First-principles data

## a shorted capacitor of polar (Pca21) Hf0.5Zr0.5O2 (001) between VO2-ended SrVO3(001) electrodes, 8 cation planes thick, ordered alloy, cubic perovskite SrVO3 strained to fit the film, abrupt single-domain model, polarization counted from cubic fluorite
PBEsol with a finer k-mesh on r2SCAN+rVV10 geometries results
remark: the same calculation in r2SCAN+rVV10 missed its lab check; the electrode is strained by up to 6.8%; an electrode reconstructed; sensitive to spin; includes any change in the interface's bonding
switching-induced shift of the electron injection barrier (P away from minus toward the electrode): -0.07 eV

## short-circuited Mo(110)/Hf₀.₅Zr₀.₅O₂(001)/Mo(110) capacitor with a polar Pca2_1 film, 8 cation planes thick, ordered alloy, bcc Mo strained to fit the film, abrupt single-domain model, polarization counted from cubic fluorite, with 1/2 N added for each outermost cation at its top interface, at the top electrode
PBEsol on r2SCAN+rVV10 geometries results
remark: the same calculation in r2SCAN+rVV10 missed its lab check; includes any change in the interface's bonding
switching-induced shift of the electron injection barrier (P away from minus toward the electrode): -0.09 eV

## a shorted capacitor of tetragonal (P4mm) BaTiO3 (001) between Ru-ended RuAl(001) electrodes, 16 cation planes thick, ending in TiO2 below and BaO above, CsCl-type RuAl strained to fit the film, abrupt single-domain model, at the bottom electrode
r2SCAN+rVV10 results
remark: this method missed its lab check; the electrode is strained by up to 5.9%; carriers spilled into the film in r2SCAN+rVV10, so barriers and fields reflect a pinned band edge, not the interface; includes any change in the interface's bonding
switching-induced shift of the electron injection barrier (P away from minus toward the electrode): 0.63 eV
n-type SBH difference between polarization states (away from minus toward the electrode, scaled to large film thickness): 0.80 eV
screening length λ_eff: 0.104 angstrom

## shorted capacitor of wurtzite Al0.67Sc0.33N (0001) on Pt(111) and under Al(111), 8 cation planes thick, ordered alloy with zigzag chains of the rarer cation, fcc Pt and fcc Al strained to fit the film, abrupt single-domain model, at the top electrode
TASK on r2SCAN+rVV10 geometries results
remark: the same calculation in r2SCAN+rVV10 missed its lab check; an electrode reconstructed; includes any change in the interface's bonding
switching-induced shift of the electron injection barrier (P away from minus toward the electrode): -0.01 eV

## orthorhombic (Pca2_1) HfO₂(111) ferroelectric capacitor with Mo-terminated MoN(0001) electrodes at zero bias, film: 6 cation layers, single domain, electrodes: NiAs-type MoN strained to film, interfaces: abrupt, polarization reference: cubic fluorite
TASK on r2SCAN+rVV10 geometries results
remark: the same calculation in r2SCAN+rVV10 missed its lab check; the electrode is strained by up to 5.9%; includes any change in the interface's bonding
switching-induced shift of the electron injection barrier (P away from minus toward the electrode): 0.12 eV

## short-circuited V(001)/KNbO₃(001)/V(001) capacitor with a tetragonal P4mm film, 17 cation layers, NbO₂-terminated, bcc V strained to match the film, abrupt interfaces, single domain
spin-polarized r2SCAN+rVV10 on geometries relaxed without spin results
remark: the same calculation in r2SCAN+rVV10 missed its lab check; the electrode is strained by up to 5.8%; sensitive to spin; carriers spilled into the film in r2SCAN+rVV10, so barriers and fields reflect a pinned band edge, not the interface; includes any change in the interface's bonding
switching-induced shift of the electron injection barrier (P away from minus toward the electrode): 0.63 eV

## short-circuited W(110)/Hf₀.₅Zr₀.₅O₂(001)/W(110) capacitor with a polar Pca2_1 film, 8 cation planes thick, ordered alloy, bcc W strained to fit the film, abrupt single-domain model, polarization counted from cubic fluorite, with 1 O removed for each outermost cation at its top interface, at the bottom electrode
r2SCAN+rVV10 results
remark: this method missed its lab check; includes any change in the interface's bonding
switching-induced shift of the electron injection barrier (P away from minus toward the electrode): -0.55 eV
n-type SBH difference between polarization states (away from minus toward the electrode, scaled to large film thickness): -0.59 eV
screening length λ_eff: -0.048 angstrom

## Pca2_1 HfO₂(001) ferroelectric capacitor with Si-terminated MoSi₂(001) electrodes under short-circuit boundary conditions, 8 cation planes thick, tetragonal MoSi2 strained to fit the film, abrupt single-domain model, polarization counted from cubic fluorite
RPBE on r2SCAN+rVV10 geometries results
remark: the same calculation in r2SCAN+rVV10 missed its lab check; includes any change in the interface's bonding
switching-induced shift of the electron injection barrier (P away from minus toward the electrode): -0.65 eV

## short-circuited SrRuO₃/BaTiO₃/SrRuO₃ (001) capacitor with a tetragonal P4mm film and SrO-terminated electrodes, 17 cation planes thick, ending in TiO2, cubic perovskite SrRuO3 strained to fit the film, abrupt single-domain model, with Hf in place of all the outermost cations at its top interface, at the top electrode
PBEsol on r2SCAN+rVV10 geometries results
remark: the same calculation in r2SCAN+rVV10 missed its lab check; a band edge may be pinned at the Fermi level; includes any change in the interface's bonding
switching-induced shift of the electron injection barrier (P away from minus toward the electrode): 0.58 eV

## Pt(111)/w-Al₀.₆₇Sc₀.₃₃N(0001)/Pt(111) capacitor in short circuit, 6 cation layers thick, ordered alloy with minority cations in zigzag chains, fcc Pt strained to match the film, abrupt interfaces, single domain
LDA on r2SCAN+rVV10 geometries results
remark: the same calculation in r2SCAN+rVV10 missed its lab check; the film is so thin that its interfaces distort its middle; includes any change in the interface's bonding
switching-induced shift of the electron injection barrier (P away from minus toward the electrode): -0.18 eV

## orthorhombic (Pca2_1) Hf₀.₅Zr₀.₅O₂(001) ferroelectric capacitor with N-terminated WN(0001) electrodes at zero bias, 8-cation-layer film, cation-ordered, WN electrodes (NiAs structure) strained to the film's lattice, monodomain, sharp interfaces, polarization referenced to the cubic fluorite phase
LDA on r2SCAN+rVV10 geometries results
remark: the same calculation in r2SCAN+rVV10 missed its lab check; the electrode is strained by up to 7.2%; the relaxation didn't fully converge; an electrode reconstructed; includes any change in the interface's bonding
switching-induced shift of the electron injection barrier (P away from minus toward the electrode): -1.32 eV

## a shorted capacitor of polar (Pca21) Hf0.5Zr0.5O2 (001) between TiN(110) electrodes, 8 cation planes thick, ordered alloy, rock-salt TiN strained to fit the film, abrupt single-domain model, polarization counted from cubic fluorite
RPBE on r2SCAN+rVV10 geometries results
remark: the same calculation in r2SCAN+rVV10 missed its lab check; includes any change in the interface's bonding
switching-induced shift of the electron injection barrier (P away from minus toward the electrode): 1.04 eV

## a shorted capacitor of wurtzite GaN (0001) between N-ended ZrN(111) electrodes, 8 cation planes thick, rock-salt ZrN strained to fit the film, abrupt single-domain model
LDA on r2SCAN+rVV10 geometries results
remark: the same calculation in r2SCAN+rVV10 missed its lab check; carriers spilled into the film in r2SCAN+rVV10, so barriers and fields reflect a pinned band edge, not the interface; includes any change in the interface's bonding
switching-induced shift of the electron injection barrier (P away from minus toward the electrode): -1.11 eV

## a shorted capacitor of tetragonal (P4mm) BaTiO3 (001) between MoO2-ended SrMoO3(001) electrodes, 17 cation planes thick, ending in BaO, cubic perovskite SrMoO3 strained to fit the film, abrupt single-domain model
PBEsol with a finer k-mesh on r2SCAN+rVV10 geometries results
remark: the same calculation in r2SCAN+rVV10 missed its lab check; carriers spilled into the film in r2SCAN+rVV10, so barriers and fields reflect a pinned band edge, not the interface; includes any change in the interface's bonding
switching-induced shift of the electron injection barrier (P away from minus toward the electrode): 0.44 eV

## short-circuited Pt(001)/PbTiO₃(001)/Pt(001) capacitor with a tetragonal P4mm film, 17 cation planes thick, ending in TiO2, fcc Pt strained to fit the film, abrupt single-domain model, with Nb in place of all the outermost cations at its top interface, at the bottom electrode
LDA on r2SCAN+rVV10 geometries results
remark: the same calculation in r2SCAN+rVV10 missed its lab check; a band edge may be pinned at the Fermi level; includes any change in the interface's bonding
switching-induced shift of the electron injection barrier (P away from minus toward the electrode): 0.34 eV

## short-circuited SrIrO₃/PbTiO₃/SrIrO₃ (001) capacitor with a tetragonal P4mm film and IrO₂-terminated electrodes, single-domain PbO-terminated slab, 17 cation layers thick, cubic perovskite SrIrO₃ constrained to the slab's in-plane lattice, abrupt contacts
PBEsol with a finer k-mesh on r2SCAN+rVV10 geometries results
remark: the same calculation in r2SCAN+rVV10 missed its lab check; a band edge is near the Fermi level in r2SCAN+rVV10, so carriers may spill into the film; includes any change in the interface's bonding
switching-induced shift of the electron injection barrier (P away from minus toward the electrode): 0.98 eV

## Pca2_1 HfO₂(111) ferroelectric capacitor with Si-terminated NiSi₂(111) electrodes under short-circuit boundary conditions, 6-cation-plane slab, NiSi₂ in the fluorite structure epitaxially strained to the slab, atomically abrupt contacts, no domain walls, zero of polarization at cubic fluorite
RPBE on r2SCAN+rVV10 geometries results
remark: the same calculation in r2SCAN+rVV10 missed its lab check; the electrode is strained by up to 6.5%; includes any change in the interface's bonding
switching-induced shift of the electron injection barrier (P away from minus toward the electrode): -0.43 eV

## Rh(111)/w-Al₀.₆₇Sc₀.₃₃N(0001)/Rh(111) capacitor in short circuit, 8 cation layers thick, ordered alloy with minority cations in zigzag chains, fcc Rh strained to match the film, abrupt interfaces, single domain
RPBE on r2SCAN+rVV10 geometries results
remark: the same calculation in r2SCAN+rVV10 missed its lab check; includes any change in the interface's bonding
switching-induced shift of the electron injection barrier (P away from minus toward the electrode): -0.08 eV

## Pca2_1 Hf₀.₅Zr₀.₅O₂(001) ferroelectric capacitor with Si-terminated CoSi₂(001) electrodes under short-circuit boundary conditions, 10 cation layers thick, ordered alloy, fluorite-type CoSi₂ strained to match the film, abrupt interfaces, single domain, polarization referenced to cubic fluorite
r2SCAN+rVV10 results
remark: this method missed its lab check; the electrode is strained by up to 5.1%; includes any change in the interface's bonding
switching-induced shift of the electron injection barrier (P away from minus toward the electrode): 0.05 eV
n-type SBH difference between polarization states (away from minus toward the electrode, scaled to large film thickness): 0.05 eV
screening length λ_eff: 0.004 angstrom

## short-circuited SrVO₃/PbTiO₃/SrVO₃ (001) capacitor with a tetragonal P4mm film and SrO-terminated electrodes, single-domain TiO₂-terminated slab, 17 cation layers thick, cubic perovskite SrVO₃ constrained to the slab's in-plane lattice, abrupt contacts
LDA on r2SCAN+rVV10 geometries results
remark: the same calculation in r2SCAN+rVV10 missed its lab check; sensitive to spin; carriers spilled into the film in r2SCAN+rVV10, so barriers and fields reflect a pinned band edge, not the interface; includes any change in the interface's bonding
switching-induced shift of the electron injection barrier (P away from minus toward the electrode): 1.15 eV

## hexagonal wurtzite Ga₀.₆₇Sc₀.₃₃N(0001) slab between the N-terminated (111) surfaces of two NbN electrodes shorted together, 8-cation-layer film, minority cations ordered in zigzag chains, NaCl-type NbN electrodes strained to the film's lattice, monodomain, sharp interfaces
LDA on r2SCAN+rVV10 geometries results
remark: the same calculation in r2SCAN+rVV10 missed its lab check; the electrode is strained by up to 6.2%; an electrode reconstructed; includes any change in the interface's bonding
switching-induced shift of the electron injection barrier (P away from minus toward the electrode): 0.50 eV

## a shorted capacitor of polar (Pca21) Hf0.5Zr0.5O2 (001) between NbN(001) electrodes, 8 cation planes thick, ordered alloy, rock-salt NbN strained to fit the film, abrupt single-domain model, polarization counted from cubic fluorite
LDA on r2SCAN+rVV10 geometries results
remark: the same calculation in r2SCAN+rVV10 missed its lab check; the electrode is strained by up to 6.6%; includes any change in the interface's bonding
switching-induced shift of the electron injection barrier (P away from minus toward the electrode): 0.73 eV

## a shorted capacitor of wurtzite GaN (0001) between Ta-ended TaN(111) electrodes, 8 cation planes thick, rock-salt TaN strained to fit the film, single domain
RPBE on r2SCAN+rVV10 geometries results
remark: the same calculation in r2SCAN+rVV10 missed its lab check; an interface reacted; a band edge is near the Fermi level in r2SCAN+rVV10, so carriers may spill into the film; includes any change in the interface's bonding
switching-induced shift of the electron injection barrier (P away from minus toward the electrode): 0.44 eV

## a shorted capacitor of polar (Pca21) ZrO2 (001) between Hf-ended HfN(111) electrodes, 8 cation planes thick, rock-salt HfN strained to fit the film, abrupt single-domain model, polarization counted from cubic fluorite
spin-polarized r2SCAN+rVV10 on geometries relaxed without spin results
remark: the same calculation in r2SCAN+rVV10 missed its lab check; a band edge is near the Fermi level in r2SCAN+rVV10, so carriers may spill into the film; includes any change in the interface's bonding
switching-induced shift of the electron injection barrier (P away from minus toward the electrode): 0.71 eV

## wurtzite-structured AlN(0001) thin film with ruthenium (0001) top and bottom electrodes shorted together, 6 cation planes thick, hcp Ru strained to fit the film, abrupt single-domain model
PBEsol with a finer k-mesh on r2SCAN+rVV10 geometries results
remark: the same calculation in r2SCAN+rVV10 missed its lab check; the film is so thin that its interfaces distort its middle; sensitive to the k-mesh; includes any change in the interface's bonding
switching-induced shift of the electron injection barrier (P away from minus toward the electrode): -0.13 eV

## short-circuited Ru(0001)/Hf₀.₅Zr₀.₅O₂(111)/Ru(0001) capacitor with a polar Pca2_1 film, d = 10 cation planes, ordered cation sublattice, hcp Ru strained to be commensurate with the film, one domain, abrupt junctions, P referred to the cubic fluorite parent phase
RPBE on r2SCAN+rVV10 geometries results
remark: the same calculation in r2SCAN+rVV10 missed its lab check; includes any change in the interface's bonding
switching-induced shift of the electron injection barrier (P away from minus toward the electrode): -0.21 eV

## a shorted capacitor of polar (Pca21) HfO2 (001) between LaO-ended LaNiO3(001) electrodes, 8 cation planes thick, cubic perovskite LaNiO3 strained to fit the film, abrupt single-domain model, polarization counted from cubic fluorite
spin-polarized r2SCAN+rVV10 on geometries relaxed without spin results
remark: the same calculation in r2SCAN+rVV10 missed its lab check; the electrode is strained by up to 6.6%; an electrode reconstructed; includes any change in the interface's bonding
switching-induced shift of the electron injection barrier (P away from minus toward the electrode): 0.30 eV

## a shorted capacitor of wurtzite Al0.67Sc0.33N (0001) between Co-ended CoAl(001) electrodes, 8 cation planes thick, ordered alloy with zigzag chains of the rarer cation, CsCl-type CoAl strained to fit the film, abrupt single-domain model
r2SCAN+rVV10 results
remark: this method missed its lab check; sensitive to spin; includes any change in the interface's bonding
switching-induced shift of the electron injection barrier (P away from minus toward the electrode): 1.24 eV
n-type SBH difference between polarization states (away from minus toward the electrode, scaled to large film thickness): 1.39 eV
screening length λ_eff: 0.058 angstrom

## a shorted capacitor of polar (Pca21) Hf0.5Zr0.5O2 (001) between O-ended RuO2(100) electrodes, 8 cation planes thick, ordered alloy, rutile RuO2 strained to fit the film, abrupt single-domain model, polarization counted from cubic fluorite
r2SCAN+rVV10 results
remark: this method missed its lab check; sensitive to spin; includes any change in the interface's bonding
switching-induced shift of the electron injection barrier (P away from minus toward the electrode): 1.61 eV
n-type SBH difference between polarization states (away from minus toward the electrode, scaled to large film thickness): 2.89 eV
screening length λ_eff: 0.233 angstrom

## a shorted capacitor of tetragonal (P4mm) KNbO3 (001) between SrO-ended SrVO3(001) electrodes, 17 cation planes thick, ending in NbO2, cubic perovskite SrVO3 strained to fit the film, abrupt single-domain model
PBEsol on r2SCAN+rVV10 geometries results
remark: the same calculation in r2SCAN+rVV10 missed its lab check; sensitive to the k-mesh; carriers spilled into the film in r2SCAN+rVV10, so barriers and fields reflect a pinned band edge, not the interface; includes any change in the interface's bonding
switching-induced shift of the electron injection barrier (P away from minus toward the electrode): 0.12 eV

## hexagonal wurtzite Zn₀.₆₇Mg₀.₃₃O(0001) slab between the Ta-terminated (111) surfaces of two TaN electrodes shorted together, single-domain film of 8 cation layers, zigzag-chain ordering of the minority cation, NaCl-type TaN coherently strained to the film
r2SCAN+rVV10 results
remark: this method missed its lab check; an interface reacted; carriers spilled into the film in r2SCAN+rVV10, so barriers and fields reflect a pinned band edge, not the interface; includes any change in the interface's bonding
switching-induced shift of the electron injection barrier (P away from minus toward the electrode): 0.46 eV
n-type SBH difference between polarization states (away from minus toward the electrode, scaled to large film thickness): 0.47 eV
screening length λ_eff: 0.025 angstrom

## short-circuited SrRuO₃/PbTiO₃/SrRuO₃ (001) capacitor with a tetragonal P4mm film and RuO₂-terminated electrodes, single-domain PbO-terminated slab, 25 cation layers thick, cubic perovskite SrRuO₃ constrained to the slab's in-plane lattice, abrupt contacts
spin-polarized r2SCAN+rVV10 on geometries relaxed without spin results
remark: the same calculation in r2SCAN+rVV10 missed its lab check; carriers spilled into the film in r2SCAN+rVV10, so barriers and fields reflect a pinned band edge, not the interface; includes any change in the interface's bonding
switching-induced shift of the electron injection barrier (P away from minus toward the electrode): 1.40 eV